formula & space group & method & frequency of the lowest Γ-point optical mode (negative values denote imaginary frequencies) [1/cm] \\
\hline
Ba₄N₂HI & R3̄m & GGA-PBEsol & 21.47 \\